Computed values

* aqueous oxidation of the SiF2-Si back bond at an edge site of an H-capped Si10 cluster modelling silicon (100), by H2O2 with HCl, 3 further explicit waters, etchant at 1 mol/L, its parts already together, multistep oxidation: r2SCAN-D4/SMD//B3LYP-D4 (remark: this method missed its lab check) complexation free energy at 25 °C (reactant complex minus separated reactants) 29.0 kJ/mol, G(adduct intermediate) − G(separated reactants) at 25 °C 54.5 kJ/mol, Gibbs energy of the second transition state relative to the separated reactants (2 Si-O bonds form, Si-Si breaks, O-O breaks and H transfer, 25 °C) 44.1 kJ/mol, Gibbs energy ΔG of the post-reactive complex relative to the reactants at infinite separation (25 °C) -490.2 kJ/mol
* the aqueous cleavage of the Si-N bond of Si(NH2)2F-N(SiH3)2 (a cluster model of silicon nitride) by OH⁻ with N(CH3)4⁺, 3 further explicit waters, etchant at 1 mol/L, its parts already together, associative path: ωB97M-V/C-PCM//B3LYP-D4 (remark: this method missed its lab check) complexation free energy at 25 °C (reactant complex minus separated reactants) 37.2 kJ/mol, Gibbs energy of activation for TS1 measured from the separated reactants (Si-O formation and H transfer, 25 °C) 38.2 kJ/mol, G(adduct intermediate) − G(separated reactants) at 25 °C -19.3 kJ/mol, ΔG(separated reactants → TS2) for Si–N bond cleavage with transfer of hydrogen at 25 °C 38.6 kJ/mol, Gibbs energy ΔG of the post-reactive complex relative to the reactants at infinite separation (25 °C) -34.5 kJ/mol
* aqueous Si–Si hydrolysis of the silicon model cluster Si(OH)3–Si(SiH3)3, 3 further explicit waters, in pure water, associative path: LC-ωPBE-D3(BJ)/SMD//B3LYP-D4 (remark: this method missed its lab check) complexation free energy at 25 °C (reactant complex minus separated reactants) 9.4 kJ/mol, ΔG(INT1, adduct) at 25 °C relative to separated reactants 60.2 kJ/mol, Gibbs free energy of TS2 (Si–Si cleavage and H transfer) relative to the separated reactants at 25 °C 83.2 kJ/mol, relative Gibbs energy ΔG of INT2 (bond cleaved, incoming group bound to the central atom, 25 °C, separated reactants as zero) 56.4 kJ/mol, free energy of the third transition state (2 hydrogen transfers) relative to the isolated reactants at 25 °C 57.4 kJ/mol, Gibbs energy ΔG of the post-reactive complex relative to the reactants at infinite separation (25 °C) -67.8 kJ/mol
* Si–Si oxidation reaction between the HO2⁻ anion and the Si(SiH3)F2–SiH3 molecular cluster model of silicon in water, 1 further explicit water, etchant at 1 mol/L, multistep oxidation: LC-ωPBE-D3(BJ)/SMD//B3LYP-D4 (remark: this method missed its lab check; with so few waters the separated reactants lie too high, so the etchant seems too reactive) complexation free energy at 25 °C (reactant complex minus separated reactants) 23.2 kJ/mol, ΔG(INT1, adduct) at 25 °C relative to separated reactants 12.4 kJ/mol, ΔG(TS2) relative to separated reactants at 25 °C, Si–O forms and Si–O breaks 16.9 kJ/mol, relative free energy of the second intermediate (reference: separated reactants), bond not yet broken, 25 °C 2.0 kJ/mol, Gibbs energy of the third transition state relative to the separated reactants (Si-O forms and Si-O breaks, 25 °C) 10.4 kJ/mol, ΔG(separated reactants → adduct IM3) at 25 °C -52.5 kJ/mol
* aqueous-phase scission of the Si-N linkage of the cluster Si(OH)3-N(SiH3)2 (model for Si3N4) by AcOH, 3 further explicit waters, etchant at 1 mol/L, associative path: PBE0-D3(BJ)/SMD//B3LYP-D4 (remark: this method missed its lab check) complexation free energy at 25 °C (reactant complex minus separated reactants) 9.6 kJ/mol, ΔG‡(TS1) vs. separated reactants (Si–O formation, 25 °C) 76.2 kJ/mol, G(adduct intermediate) − G(separated reactants) at 25 °C 50.5 kJ/mol, Gibbs free energy of TS2 (Si–N bond cleavage) relative to the separated reactants at 25 °C 54.6 kJ/mol, Gibbs energy ΔG of the post-reactive complex relative to the reactants at infinite separation (25 °C) 4.7 kJ/mol
* aqueous oxidation of the SiF-Si back bond at a corner site of an H-capped Si10 cluster modelling silicon (111), by H2O2 with HCl, 3 further explicit waters, etchant at 1 mol/L, its parts already together, multistep oxidation: r2SCAN-D4/SMD//B3LYP-D4 (remark: this method missed its lab check) complexation free energy at 25 °C (reactant complex minus separated reactants) 29.5 kJ/mol, G(adduct intermediate) − G(separated reactants) at 25 °C 80.7 kJ/mol, Gibbs energy at 25 °C of the second activated complex (formation of Si–O, scission of Si–Si and O–O, transfer of hydrogen) taking the separated reactants as zero 64.5 kJ/mol, Gibbs energy ΔG of the post-reactive complex relative to the reactants at infinite separation (25 °C) -467.9 kJ/mol
* aqueous reaction of water with the SiCN model cluster Si(CH3)2(NH2)-NHSiH3 that breaks the Si–N bond, 3 further explicit waters, in pure water, associative path: PBE0-D3(BJ)/SMD//B3LYP-D4 (remark: this method missed its lab check) complexation free energy at 25 °C (reactant complex minus separated reactants) 11.0 kJ/mol, G(adduct intermediate) − G(separated reactants) at 25 °C 8.8 kJ/mol, free energy at 25 °C of the transition state TS2 for Si–N cleavage with 2-fold H transfer relative to the reactants at infinite separation 44.1 kJ/mol, Gibbs energy ΔG of the post-reactive complex relative to the reactants at infinite separation (25 °C) -21.2 kJ/mol
* HF attack on a SiF3-OSiH3 cluster representing SiO2 with Si–O bond rupture in aqueous medium, 1 further explicit water, etchant at 1 mol/L, associative path: r2SCAN-D4/SMD//B3LYP-D4 (remark: this method missed its lab check) complexation free energy at 25 °C (reactant complex minus separated reactants) 17.1 kJ/mol, Gibbs energy of activation for TS1 measured from the separated reactants (Si-F formation and H transfer, 25 °C) 25.8 kJ/mol, ΔG(INT1, adduct) at 25 °C relative to separated reactants 22.7 kJ/mol, Gibbs free energy change from the isolated reactants to the second transition state (hydrogen transfer) at 25 °C 55.9 kJ/mol, Gibbs energy ΔG of the post-reactive complex relative to the reactants at infinite separation (25 °C) 16.9 kJ/mol
* aqueous-phase scission of the silicon–oxygen bond in Si(OH)2F-OSi(OH)3 (a molecular model for SiO2) by the HF2⁻ ion, 1 further explicit water, etchant at 1 mol/L, associative path: ωB97M-V/SMD//B3LYP-D4 (remark: this method missed its lab check; with so few waters the separated reactants lie too high, so the etchant seems too reactive) complexation free energy at 25 °C (reactant complex minus separated reactants) -9.2 kJ/mol, ΔG‡(TS1) vs. separated reactants (Si–F formation, 25 °C) 13.7 kJ/mol, G(adduct intermediate) − G(separated reactants) at 25 °C -3.2 kJ/mol, ΔG(separated reactants → TS2) for Si–O bond cleavage with transfer of hydrogen at 25 °C 29.1 kJ/mol, Gibbs energy ΔG of the post-reactive complex relative to the reactants at infinite separation (25 °C) -22.1 kJ/mol
* the aqueous cleavage of the Ge-O bond of GeH(SiH3)2-OH (a cluster model of SiGe) by H3PO4, 3 further explicit waters, etchant at 1 mol/L, associative path: ωB97M-V/C-PCM//B3LYP-D4 (remark: this method missed its lab check) complexation free energy at 25 °C (reactant complex minus separated reactants) 17.1 kJ/mol, Gibbs energy of activation for TS1 measured from the separated reactants (Ge-O formation and H transfer, 25 °C) 45.3 kJ/mol, G(adduct intermediate) − G(separated reactants) at 25 °C 3.3 kJ/mol, Gibbs energy ΔG of the post-reactive complex relative to the reactants at infinite separation (25 °C) -3.7 kJ/mol
* aqueous cleavage of the Si-C bond of Si(OH)3-CH2F (a cluster model of a low-k film, as made or after a plasma) by F⁻, 3 further explicit waters, etchant at 1 mol/L, associative path: PBE0-D3(BJ)/SMD//B3LYP-D4 (remark: this method missed its lab check) complexation free energy at 25 °C (reactant complex minus separated reactants) 3.6 kJ/mol, ΔG‡(TS1) vs. separated reactants (Si–F formation, 25 °C) 35.4 kJ/mol, G(adduct intermediate) − G(separated reactants) at 25 °C 26.0 kJ/mol, Gibbs energy of the Si–C cleavage/H-transfer transition state (TS2) at 25 °C measured from the reactants at infinite separation 134.2 kJ/mol, Gibbs energy ΔG of the post-reactive complex relative to the reactants at infinite separation (25 °C) -74.8 kJ/mol
* the aqueous cleavage of the Si-Si bond of SiH3-SiH3 (a cluster model of silicon) by OH⁻, 6 further explicit waters, etchant at 1 mol/L, associative path: r2SCAN-D4/SMD//B3LYP-D4 (remark: this method missed its lab check) complexation free energy at 25 °C (reactant complex minus separated reactants) 27.0 kJ/mol, Gibbs energy of activation for TS1 measured from the separated reactants (Si-O formation and H transfer, 25 °C) 50.8 kJ/mol, ΔG(INT1, adduct) at 25 °C relative to separated reactants 43.4 kJ/mol, Gibbs energy change from the separated reactants to transition state 2 (Si–Si bond scission) at 25 °C 53.1 kJ/mol, relative Gibbs energy ΔG of INT2 (bond cleaved, incoming group bound to the central atom, 25 °C, separated reactants as zero) 32.0 kJ/mol, Gibbs free energy of TS3 (H transfer) relative to the separated reactants at 25 °C 23.9 kJ/mol